Computed values

rev-vdW-DF2 predicts that ZrPtS<sub>4</sub> (P2/m, monoclinic) has an average electron effective mass of 0.42 mₑ.
DFT-LDA predicts that SiO2 (P6222) has an average electron effective mass of 0.98 mₑ. Experiment gives SiO2 (amorphous) an electron mass of 0.5 m_e (film, tunnelling effective mass, thermally grown thin oxide, Fowler-Nordheim tunnelling).
r²SCAN gives Sc2YInO6 (R3) an average electron effective mass of 0.53 mₑ.
GGA-PBEsol predicts that Mg<sub>2</sub>CdZnO<sub>4</sub> (R-3m, rhombohedral) has an average electron effective mass of 0.25 mₑ.
DFT-LDA gives RbKAl<sub>2</sub>Cl<sub>8</sub> (Cmmm, orthorhombic) an average electron effective mass of 0.45 mₑ.
r2SCAN+rVV10 predicts that CdSnS<sub>2</sub> (R3m, rhombohedral) (+1.5% axial strain in the [1-100] direction) has an average electron effective mass of 0.42 mₑ.
PBE+D3(BJ) gives Ag<sub>2</sub>GaAlO<sub>4</sub> (C2/m, monoclinic) an average electron effective mass of 0.25 mₑ.
r2SCAN+rVV10 predicts that SnZnS2 (P-6m2) has an average electron effective mass of 0.77 mₑ.
r²SCAN predicts that Ge3CO8 (C2) has an average electron effective mass of 0.49 mₑ.
r2SCAN+rVV10 gives WMoS<sub>3</sub>Se (Cm, monoclinic) ((100) plane strained biaxially by -0.75%) (remark: doubtful) an average electron effective mass of 0.57 mₑ.
GGA-PBEsol predicts that Sr2ScNbO6 (I4/m) (remark: doubtful) has an average electron effective mass of 0.77 mₑ.
r²SCAN gives a 2D sheet of ZrMo<sub>2</sub>O<sub>8</sub> (ε<sub>biax</sub> = +1% in plane) an average electron effective mass of 0.66 mₑ.
GGA-PBE predicts that ordered Mg<sub>0.5</sub>Zn<sub>0.5</sub>Se (P3m1, trigonal) (+0.75% axial strain in the [11-20] direction) has an average electron effective mass of 0.13 mₑ.
GGA-PBE gives ZrSiC<sub>2</sub> (P3m1, trigonal) (remark: doubtful) an average electron effective mass of 0.65 mₑ.
GGA-PBEsol gives Ca2ZrPbO6 (P4/mmm) an average electron effective mass of 0.24 mₑ.
r2SCAN+D4+SOC predicts that Zn<sub>3</sub>P<sub>2</sub> (Ia-3, cubic) (remark: doubtful) has an average electron effective mass of 0.26 mₑ.